DFT results

| compound | symmetry | system | functional | remark | result |
|---|---|---|---|---|---|
| ordered Mg0.5Zn0.5Hf0.25Zr1.75 | I4mm | +3% uniaxial strain along [001], other dimensions held | MACE-MPA-0 (machine-learned potential) | without LO-TO splitting | highest-frequency Γ mode without LO–TO splitting 220 1/cm |
| lead(II,IV) oxide | Pbam | +4.5% uniaxial strain along [010], other dimensions held | PET-OMat-S (machine-learned potential) | - | strain-induced change in total energy 6.957 meV atom⁻¹; longitudinal stress in uniaxial tension (+) or compression (−) 2.454 GPa |
| W2Ru5Ir | Amm2 | - | PET-OMAD-S (machine-learned potential) | - | volume per atom 13.9 Å³/atom |
| zincblende beryllium sulphide | F-43m | +2% uniaxial strain along [001] | GGA-PBEsol | - | strain-induced change in total energy 2.037 meV atom⁻¹; longitudinal stress in uniaxial tension (+) or compression (−) 2.508 GPa |
| Ba2SnPbO6 | C2/m | -1% uniaxial strain along [100] | HSE | - | maximum first-shell Ba–neighbour separation r_max 3.225 Å; average strain perpendicular to the loading direction 0.266 % |
| MnCo2In | Fm-3m | - | HSE | - | net spin moment 1.94 μB per atom |
| Sr3SSe2 | P-3m1 | -0.5% uniaxial strain along [1-100] | PET-MAD-S 1.6 (machine-learned potential) | - | volume per atom 29.6 Å³/atom |
| ordered Rb0.5K0.5CaSb | P4mm | - | WC | doubtful: it includes the strain energy of another functional's geometry | ΔE_f -0.81 eV atom⁻¹ |
| Sc5Al2N7 | R-3m | +1.5% biaxial strain in the (0001) plane, other dimensions held | GGA-PBEsol | - | strain-induced change in total energy 8.001 meV atom⁻¹; half-trace of the in-plane stress tensor (compression negative) 8.008 GPa |
| ordered Ge0.5Sn0.5S0.5Se0.5 | Cm | - | r²SCAN | doubtful: it relaxed to a cell whose proportions differ from the given one's by over 8%; without LO-TO splitting | highest-frequency Γ mode without LO–TO splitting 292 1/cm |
| Ac4Se3STe2 | Cm | +1% uniaxial strain along [010], other dimensions held | GGA-PBEsol | - | lowest Γ-point phonon frequency excluding acoustic modes (imaginary reported as negative) 39.14 1/cm |
| SrAg2P | I-4m2 | - | r²SCAN | - | ΔE_f -0.45 eV atom⁻¹ |
| Mg4NiRh | Cmmm | -2% biaxial strain in the (010) plane | r²SCAN | - | cell parameter a 4.270 Å; unit cell dimension b 10.40 Å; lattice constant c 4.410 Å; volumetric mass density 4.390 g/cm3; nearest-neighbor distance averaged over all atoms 2.601 Å; smallest first-neighbour distance of rhodium 2.608 Å |
| MnFe3 | Pm-3n | - | r²SCAN | doubtful: the cell and its end members may not have kept one structure | ΔH_mix from the Pm-3n end members Mn and Fe -1.833 meV atom⁻¹ |
| ordered In1.5Ga1.5N2As | P3m1 | - | HSE | doubtful: it includes the strain energy of another functional's geometry | ΔE_f -0.04 eV atom⁻¹ |
| NbRuRhCu | Pmmm | - | optB88-vdW | - | electronic DOS in a window of about ±0.2 eV centered on the Fermi energy 0.977 states/eV per atom; mean magnitude of the group velocity on the Fermi surface 2.699 10⁵ m/s |
| Ta2MoSi | P42/mmc | - | GGA-PBEsol | - | bulk modulus 231 GPa |
| Nb3Sc2Zn | P4/mmm | on the lattice of Zr3Sc2Zn | PET-OMat-S (machine-learned potential) | without LO-TO splitting | highest-frequency Γ mode without LO–TO splitting 173 1/cm |
| Na2SrSnTe4 | I-42m | - | HSE | without LO-TO splitting | highest-frequency Γ mode without LO–TO splitting 190 1/cm |
| dolomite-type BaB2TiO6 | - | - | r²SCAN | without LO-TO splitting | highest-frequency Γ mode without LO–TO splitting 1233 1/cm |
| Mg3Cd3Se2Te4 | P3m1 | - | PBEsol+D3(BJ) | - | hole effective mass (harmonic mean over directions) 0.283 m_e |
| BaSrCl4 | R-3m | - | r2SCAN+D3(BJ)-ATM | - | volume per atom 30.3 Å³/atom |
| Ta2FeCoPt4 | Cmmm | - | PET-OMat-S (machine-learned potential) | - | lowest Γ-point phonon frequency excluding acoustic modes (imaginary reported as negative) 65.74 1/cm |
| MoN2 | P-6m2 | -2% biaxial strain in the (0001) plane | PET-MAD-S 1.6 (machine-learned potential) | - | strain-induced change in total energy 19.11 meV atom⁻¹; half-trace of the in-plane stress tensor (compression negative) -17.49 GPa |